Simulation summary

According to DFT (r2SCAN), triclinic InCu4Pd7 in P-1 has an indium 5p occupation number per atom of 2.1 and an indium 5p band centre (filled states only, Fermi level at zero) of -3.84 eV.

At the DFT (r2SCAN) level, orthorhombic In2RuSc in Cmcm shows an indium 5p occupation number per atom of 2.2 and an indium 5p band centre (filled states only, Fermi level at zero) of -3.11 eV.

According to DFT (r2SCAN), Heusler InTiAu2 has a gold 5d occupation number per atom of 9.6, a gold 5d band centre (filled states only, Fermi level at zero) of -5.41 eV, a titanium 3d occupation number per atom of 2.9, a titanium 3d band centre (filled states only, Fermi level at zero) of -2.06 eV, an indium 5s occupation number per atom of 1.3 and an indium 5s band centre (filled states only, Fermi level at zero) of -6.90 eV.

At the DFT (r2SCAN) level, monoclinic AgCuCa3 in P21/m shows a copper 3d occupation number per atom of 9.9, a copper 3d band centre (filled states only, Fermi level at zero) of -3.04 eV, a silver 4d occupation number per atom of 9.9 and a silver 4d band centre (filled states only, Fermi level at zero) of -5.08 eV.

At the DFT (r2SCAN) level, AgScSbS4 in Imma shows a sulfur 3p occupation number per atom of 4.7 and a sulfur 3p band centre (filled states only, Fermi level at zero) of -3.04 eV.

According to DFT (r2SCAN), trigonal Ti2ZrC3 in P-3m1 has a zirconium 4d occupation number per atom of 2.8, a titanium 3d occupation number per atom of 2.7, a carbon 2p occupation number per atom of 3.3 and a carbon 2p band centre (filled states only, Fermi level at zero) of -2.86 eV.

At the DFT (r2SCAN) level, orthorhombic Ru3Mn5 in Cmmm shows a manganese 3d occupation number per atom of 5.6, a manganese 3d band centre (filled states only, Fermi level at zero) of -2.99 eV, a ruthenium 4d occupation number per atom of 7.5 and a ruthenium 4d band centre (filled states only, Fermi level at zero) of -2.57 eV.

At the DFT (r2SCAN) level, tetragonal Al5Y4Ba in P4/mmm shows a barium 5p occupation number per atom of 5.9, a barium 5p band centre (filled states only, Fermi level at zero) of -13.98 eV, an yttrium 4d occupation number per atom of 2.2, an yttrium 4d band centre (filled states only, Fermi level at zero) of -2.10 eV, an aluminum 3p occupation number per atom of 2.3 and an aluminum 3p band centre (filled states only, Fermi level at zero) of -2.02 eV.